cubic AsIn in #216, Shockley partial with its Burgers vector at 30° to the dislocation line, Burgers vector 1/6⟨112⟩, line along ⟨110⟩, glide plane (111), core structure: glide set, with its core atoms paired along the line, dipole array with cores 21 Å apart / HSE06 on r2SCAN geometries (remark: this method missed its lab check; the cell has little or no gap, so it may not be converged) / energy of the highest occupied state above the bulk valence band maximum, taken over both cores, for a bulk band gap of 0.36 eV 0.24 eV / lowest unoccupied level relative to the bulk VBM (over both cores, bulk band gap 0.36 eV) 0.40 eV
cubic Si in #227, interstitial magnesium atom at the Frank partial dislocation bounding an extrinsic stacking fault, Burgers vector 1/3⟨111⟩, line along ⟨110⟩, fault plane (111), core structure: 5/7 ring, with every atom fourfold, one defect per 15.4 Å of line / DFT (r2SCAN) (remark: this method missed its lab check) / binding energy to the dislocation (positive = attractive) at a Fermi level 0.16 eV above the VBM 0.75 eV / binding energy to the dislocation (positive = attractive) at a Fermi level 0.42 eV above the VBM 0.92 eV
amorphous 1:3:2 indium-gallium-zinc oxide, Ga atom (bonded to 4 O; 3.88 Å from the defect) at interstitial H (charge +1; as a hydroxyl; nearest metals Ga at 2.5 Å, Zn at 2.7 Å, In at 2.8 Å, Ga at 3.4 Å and Ga at 3.4 Å) / LAK on r2SCAN geometries (remark: such values missed their lab check; a learned potential made the glass) / ⁷¹Ga quadrupolar coupling constant C_Q 15.0 MHz
gaseous TiF4(NH2Me) / PBE0-D3(BJ) / distance from the central Ti to the ligand F atom 1.768 Å / distance from the central Ti to the ligand N atom 2.284 Å / partial charge on the central Ti from IAO population analysis 1.76 e / central-atom Ti charge from Bader charge analysis 2.48 e
Ru(0001), with a quarter layer of O in hcp hollows (2×2), F atom (in a molecule with no bond to the surface; bonded to Cl; F-Cl 1.67 Å) of intact adsorbed ClF3, coverage 0.99 per nm² / PBEsol ΔSCF on r2SCAN+rVV10 geometries (remark: not checked against measurements; partly dissociated, with a bond stretched by over 18%; at best metastable, as a reacted form is lower; a charge-transfer final state, so the main line may lie higher) / F 1s binding energy shift relative to F bonded to Cl in gas-phase ClF3 (1.71 Å from its heavy neighbor), with the adsorbate-free surface's work function added -3.45 eV
α-cristobalite SiO2(101) with 4.9 single silanols per nm², etch step (*O)3Si(OCH3) + HF(g) → (*O)3SiF + CH3OH(g) (HF replacing OCH3), 1.63 nm² cell / transition-state theory on HSE06-D3(BJ)//r2SCAN+rVV10 with a ωB97M-V cluster correction (remark: r2SCAN+rVV10 missed its lab check on barriers) / log10 of the reaction rate per free site in s⁻¹ from the gas phase at 1 Torr and 250 °C -3.4 / log10 of the reaction rate per free site in s⁻¹ from the gas phase at 1 Torr and 600 °C -1.2 / log10(k/s⁻¹) for barrier crossing from the adsorbed state at 25 °C -7.7 / log10(k/s⁻¹) for barrier crossing from the adsorbed state at 250 °C 0.9 / log10(k/s⁻¹) for barrier crossing from the adsorbed state at 600 °C 5.5
loss of OH from BF(OH)2 to give BF(OH) in the gas phase / ωB97M-V//ωB97X-D3(BJ) (remark: not checked against measurements) / 0 K bond dissociation energy 6.38 eV
one Mg atom on a substrate-free 1T-HfS2 single layer with an isolated S vacancy in the upper atomic plane of S, at the transition state for crossing the sheet / r2SCAN+rVV10 (remark: the spin state depends on the k-mesh) / Hirshfeld spin moment of Mg 0.00 Bohr magnetons / total spin moment of the cell 0 Bohr magnetons